Calculated properties

* Sc2BiTe (space group P-6m2), (20-21) surface: DFT-r2SCAN γ_surf 0.84 J/m^2
* BaSe₃ (space group P4̄2₁m, #113), (100) surface: DFT-r2SCAN γ_surf 0.38 J/m^2
* CuNOF₄ (space group Cc, #9), (011) surface: r2SCAN+U (remark: may be polar) γ_surf 0.52 J/m^2
* TiBeCuPN₄ (space group I4̄, #82), (102) surface: DFT-r2SCAN (remark: may be polar) γ_surf 2.00 J/m^2
* Al₂SiO₅ (space group Pbam, #55), (011) surface: DFT-r2SCAN γ_surf 1.51 J/m^2
* Mn₃Ba₄O₁₀ (space group Cmce, #64), (010) surface: DFT-r2SCAN γ_surf 0.71 J/m^2
* Be₄Ba₄Si₁₉ (space group I4̄3m, #217), (111) surface: DFT-r2SCAN (remark: may be polar) γ_surf 1.22 J/m^2
* MnMgCaN₂ (space group P3m1, #156), (112̄0) surface: DFT-r2SCAN γ_surf 1.77 J/m^2
* Ba2Si5N8 (space group Pmn21), (101) surface: DFT-r2SCAN (remark: perhaps lowered by a distortion) γ_surf 1.78 J/m^2
* TlZr2O2 (space group I4/mmm), (103) surface: DFT-r2SCAN γ_surf 1.14 J/m^2
* ScWRe2C3 (space group P3m1), (01-12) surface: DFT-r2SCAN γ_surf 2.70 J/m^2
* CsZr3F13 (space group P63mc), (10-12) surface: DFT-r2SCAN (remark: perhaps lowered by a distortion) γ_surf 0.37 J/m^2
* V2BeP (space group P21/m), (10-1) surface: DFT-r2SCAN γ_surf 2.56 J/m^2
* cubic Sr₂Si (space group Fm3̄m, #225), (111) surface: DFT-r2SCAN γ_surf 0.45 J/m^2
* Rh₅CoFe₆ (space group Immm, #71), (132) surface: DFT-r2SCAN γ_surf 2.14 J/m^2
* SnMn₃Nb₁₂ (space group Fm3̄, #202), (311) surface: DFT-r2SCAN γ_surf 2.34 J/m^2
* AlIrMn₃ (space group P2₁2₁2₁, #19), (120) surface: DFT-r2SCAN γ_surf 1.98 J/m^2
* MnTiO3 (space group R3c), (11-26) surface: r2SCAN+U γ_surf 1.35 J/m^2
* Mo₃InS₃ (space group P6₃/m, #176), (314̄0) surface: r2SCAN+rVV10 γ_surf 0.32 J/m^2
* 2H-AlAgO₂, (213̄0) surface: DFT-r2SCAN γ_surf 1.30 J/m^2
* Cd₃SeS₂ (space group P3̄m1, #164), (101̄2) surface: r2SCAN+rVV10 γ_surf 0.81 J/m^2
* K₆RbCs₂P₃ (space group Pmmn, #59), (011) surface: DFT-r2SCAN γ_surf 0.20 J/m^2
* In₁₂P₁₀S₃ (space group R3, #146), (101̄1) surface: r2SCAN+rVV10 γ_surf 0.84 J/m^2
* WLaO₃ (space group Pnma, #62), (111) surface: DFT-r2SCAN (remark: may be polar) γ_surf 1.31 J/m^2